Simulation summary

At the r²SCAN level, a (10-10) slab of trigonal Ag2Cr2TiSe6 (P-31m, no. 162) (10.8 Å film) shows an electron affinity of 5.0 eV. At the r²SCAN level, a neutral vacant La site (14-fold site) in orthorhombic La3Pt2Cu2Ge4 (Immm, no. 71) (33-atom cell) shows a density of states within about 0.4 eV of the Fermi level of 0.580 states/eV per atom. At the WC level, a (101) slab of tetragonal PtIn4 (P4/nbm, no. 125) (4.3 Å film) shows a work function of 4.1 eV. At the vdW-DF-C09 level, a film, in (100) orientation, of Fe2RhAu (about 8 Å thick ({110} on the underlying tetragonal axes)) shows a net magnetic moment of 1.7 μB/atom. At the HSE06+D3(BJ) level, monoclinic Zr3Ti2S10 (C2/m, no. 12) shows a calculated smallest direct gap of 1.203 eV. According to r2SCAN-L, neutral antisite Pd on the Si sublattice in tetragonal BaPdGeSi2 (I4mm, no. 107) (45-atom cell, from the pure elements) (remark: doubtful: it includes the strain energy of another functional's geometry) has a formation energy of -0.2 eV. According to TM, neutral Li in an interstitial position in rhombohedral BaZrP2 (R-3m, no. 166) (28-atom cell) (remark: doubtful: the average over energy may be far from the value at the Fermi level itself, and can even change the other way) has a density of states within about 0.4 eV of the Fermi level of 0.200 states/eV per atom. At the SCAN+rVV10 level, the (001) surface of Ta3WMo8 (Immm) (9.5 Å film) shows a density of states within about 0.2 eV of the Fermi level of 0.816 states/eV per atom. According to HSE06+D3(BJ), trigonal Pt5SSe5Te4 (P3m1, no. 156) has a density of states within about 0.4 eV of the Fermi level of 0.235 states/eV per atom. At the PBEsol level, a (100) slab of orthorhombic Ba2In (Pnma, no. 62) (11.7 Å film) shows a density of states within about 0.2 eV of the Fermi level of 1.003 states/eV per atom. At the r2SCAN+D3(BJ) level, substitutional Ru on the In site in thortveitite-type In2Ge2O7 (1 in 6) shows a net spin moment of the cell of 1 μB and a largest spin moment on one atom of 0.719 μB. According to HSE06, a (001) film of La4GeSb (about 9 Å thick (on the ordered crystal's own axes)) has a calculated band gap of 0.0 eV. At the PET-OMat-S (machine-learned potential) level, monoclinic HgMg2CdTe4 (Cm, no. 8) shows a volume of 36 Å³/atom. At the PBEsol level, tetragonal WPt3Cu2 (P4/mmm, no. 123) shows a density of states within about 0.2 eV of the Fermi level of 0.577 states/eV per atom, a shear modulus (Hill average) of 101.8 GPa, a Young's modulus (Hill average) of 268.3 GPa, an elastic constant C11 of 416.5 GPa, an elastic constant C12 of 139.0 GPa and an elastic constant C13 of 205.4 GPa. According to LDA, orthorhombic Ca2RuIrSn4 (Amm2, no. 38) has a density of states within about 0.4 eV of the Fermi level of 0.478 states/eV per atom. According to PBEsol, the (11-20) surface of RaGaAs (P3m1) (8.7 Å film) has an electron affinity of 3.0 eV. At the PBEsol level, the (100) surface of SrTiO3 (P21/m) (10.8 Å film) shows a surface energy of 0.9 J/m2. According to r2SCAN+rVV10, a (110) slab of cubic ScTiIrNi (F-43m, no. 216) (10.9 Å film) has a work function of 3.9 eV. At the vdW-DF3-opt1 level, tetragonal Rh4Pt (I4/m, no. 87) (remark: doubtful: it includes the strain energy of another functional's geometry) shows a formation energy of 0.0 eV/atom. At the r²SCAN level, the (11-20) surface of MnPtGe (P-6m2) (10.6 Å film) shows a density of states within about 0.2 eV of the Fermi level of 0.405 states/eV per atom, a spin polarisation near the Fermi level of -19.12 % and a largest spin moment on one atom of 4.103 μB. At the r2SCAN+D4 level, a 2D sheet of rhombohedral MgTe (R-3m, no. 166) (2 layers) shows an electron affinity of 3.0 eV. At the rev-vdW-DF2 level, trigonal HfZrTaS6 (P312, no. 149) shows a density of states within about 0.2 eV of the Fermi level of 0.406 states/eV per atom. According to mBEEF, substitutional Cl on the O site (next to 1 Hf and 1 Zr) in trigonal Ba3Hf2ZrO9 (P-3m1, no. 164) (1 in 18) (remark: doubtful: it includes the strain energy of another functional's geometry) has a substitution energy of 4.8 eV. At the rev-vdW-DF2 level, monoclinic ZnGa2Se4 (Cm, no. 8) shows a lattice constant a of 6.727 Å, a lattice constant b of 3.891 Å, a lattice constant c of 12.87 Å, a density of 5.214 g/cm³, a mean distance to the nearest neighbour of 2.466 Å and a mean distance from Se to its 3 nearest neighbours of 2.517 Å. Experimentally, ZnGa2Se4 (defect chalcopyrite, I-4) has a density of 5.21 g/cm³ (structure type marked uncertain).